We ran HSE06 on a F substitutional on C in 3C-SiC (#216) (charge +2, 1 unpaired electron) (remark: from a small supercell, whose images affect the defect strongly; rough, as an atom is too loosely held to be harmonic) and found that its F self-force constant along the softest principal axis is 2.0 eV/Å², its on-site force constant of F along the intermediate principal axis is 2.0 eV/Å² and its largest eigenvalue of the on-site force-constant matrix of F is 5.6 eV/Å².